When Sc12Ti12Ta8C31 in Pm-3m is calculated with r2SCAN (remark: the magnetic order is undecided), the largest atomic moment is 0.03 μB, the magnetisation is 0.02 T and the size of the spin polarisation at Fermi level is 7 %. We ran r2SCAN on CsLiB2C14 in P2/m and found that its net moment is 0.00 μB per atom. When orthorhombic RbCu2PaS4 in Cmcm is calculated with an optimally tuned hybrid (PBE-based), the tuned share of exact exchange at short range is 23.9 % and the spread of the Wannier function that it's tuned on is 0.67 Å². We ran r2SCAN+rVV10 on monoclinic lithium bicarbonate (LiHCO3) in P21 and found that its volume is 9.0 Å³ per atom. We ran r2SCAN on tetragonal Ba10Th5Ta8W2N30 in I4/m and found that its surface energy of the lowest termination of the easiest face is 0.42 J/m². We ran r2SCAN on cubic RuSi31 in I-43m and found that its shear modulus is 66 GPa and its Young's modulus is 161 GPa. When Mg3Si4O10F2 in Cc (ion: Mn2+) is calculated with r2SCAN+U, scaled to measurement, the energy of Mn²⁺'s emission from r2SCAN+U is 1.79 eV. When TiTaReAu in P4/nmm is calculated with PBEsol, the bulk modulus is 228 GPa. We ran HSE06 on tetragonal TaMoO4 in P-421m and found that its net moment is 0.00 μB per atom. When the (102) surface of AgMg2InS4 in I-42m is calculated with r2SCAN+rVV10, the ionization potential is 5.86 eV. We ran r2SCAN on the (10-12) surface of Ta3BeB5 in R32 and found that its work function is 4.35 eV. When the (01-11) surface of ScTa3N4 in P-3m1 is calculated with r2SCAN, the work function is 3.53 eV. When hexagonal barium monoxide (BaO) in P63/mmc is calculated with r2SCAN, the energy of formation is -2.75 eV per atom. Experimentally, BaO (Fm-3m) has a formation enthalpy of -559 kJ/mol (298 K). We ran r2SCAN on rhombohedral Zr8B5AsN4 in R-3m and found that its calculated band gap is 0.00 eV. When rhombohedral Sr2ZnO2Se in R3m is calculated with DD-r2SCANH with spin-orbit coupling, the excess of the least direct gap over the band gap by DD-r2SCANH is 0.00 eV. We ran r2SCAN on GdCu18In9Ga8O36 in P3m1 and found that its volume is 12.5 Å³ per atom. We ran r2SCAN on trigonal NaNb9C6S6 in P-31m and found that its volume is 15.5 Å³ per atom. When the tetragonal Cd14SnTe16 (112) surface in I-42m is calculated with r2SCAN+rVV10, the surface energy is 0.38 J/m². We ran r2SCAN on BeAl2O4 in Imma and found that its density is 3.69 g/cm³, its energy above competing phases is 85 meV/atom and its cohesive energy is 6.34 eV/atom. As measured, BeAl2O4 (chrysoberyl, Pnma) has a density of 3.71 g/cm³. We ran r2SCAN on monoclinic Ho4Ag2O7 in C2/m and found that its energy of formation is -2.99 eV per atom. We ran r2SCAN on Pd4S in C2/m and found that its net moment is 0.00 μB per atom. We ran HSE06 on monoclinic LiAgSiS3 in P21/c and found that its calculated band gap is 3.75 eV. When hexagonal TiMoN2 in P-6m2 is calculated with r2SCAN, the energy of formation is -1.17 eV per atom. We ran r2SCAN+rVV10 on LiZn4Ga in P21/m and found that its density is 6.63 g/cm³, its energy above competing phases is 31 meV/atom, its cohesive energy is 2.01 eV/atom and its states at Fermi level is 0.22 per eV per atom.